DFT results

When a single W adatom on one layer of pseudomorphic Au on Ru(0001) is calculated with r2SCAN+rVV10 (remark: the adatom is metastable, as it's lower once it enters or rearranges the surface; functionals disagree on its spin; the added element's arrangement is assumed), the closest Au separation at the energetically most favourable adsorption site is 2.70 Å, the h_ad at the global-minimum site (zero at the clean surface's outermost atom) is 2.21 Å, the Bader charge at the lowest-energy site is 0.68 e and the unsigned Hirshfeld spin moment of the adatom in its ground-state adsorption site is 3.59 μB.